Computed values

Task: estimate the GGA-PBEsol result for rhombohedral La2 Rh1 Se1 (No. 166).
Answer: volume per atom 26.6 Å³ per atom

Task: estimate the MACE-MPA-0+D3(BJ) (machine-learned potential) result for Zn3PBrI2 (Pm).
Answer: volume per atom 28.1 Å³ per atom